SnGaMg6 in P4/mmm was studied in r2SCAN meta-GGA, where its bulk modulus equals 47 GPa. Within r2SCAN+rVV10, Y5SbTe5 in C2/m is found to have a bulk modulus of 54 GPa. Within r2SCAN meta-GGA, Pd4La3Ge4 in Immm is found to have a bulk modulus of 101 GPa. Within r2SCAN+rVV10, RbGeI3 in P212121 is found to have a bulk modulus of 13 GPa.